Computed values

Within r²SCAN+U, Ca2TiVO6 (C2/m) is found to have a mean electron effective mass of 0.97 electron masses. Within r2SCAN, Ga2Se2S (Cc) is found to have a bulk over shear modulus of 1.45, a longitudinal sound speed of 3.91 km/s, a transverse sound speed of 2.35 km/s, a mean sound speed of 2.60 km/s, a Debye temperature of 268 K and a minimum lattice thermal conductivity of 0.58 W/(m K).